DFT results

According to r²SCAN, Nb2B3 (space group Cmcm) has an unscreened Drude plasma energy of 5.66 eV, a minimum unscreened plasma energy over polarizations of 4.81 eV, a ħω of the lowest plasmon of 23.54 eV, a quasi-static Q_LSPR (−ε_1/ε_2) at 633 nm of 0.15, an α_s (opaque sample) of 36 % and a daylight transmittance of a 10 nm film of 24 %. According to r²SCAN, Co1 La8 Pt1 Rh2 (space group P2/m, no. 10) has a saturation magnetization of 0.003 T and a spin polarisation at the Fermi level of -7 %. At the r²SCAN level, Pd1 Si3 Y4 (space group Pmm2, no. 25) shows a ρλ along the worst axis of 58.8 ×10⁻¹⁶ Ω m² and a degree of spin polarization of the current of 5 %. At the r²SCAN level, In2 Rh3 Se2 (space group R-3m, no. 166) shows an interband ε_2 at 3 eV of 11 and an interband ε_2 at 5 eV of 7.4.